crystal; symmetry; theory; ⟨q_Bader⟩(Y) [e]; ⟨q_Bader⟩(Pt) [e]; ⟨q_Bader⟩(Ga) [e]
Y₄Pt₂Ga₅; #10; DFT (r2SCAN); 1.65; -1.62; -0.67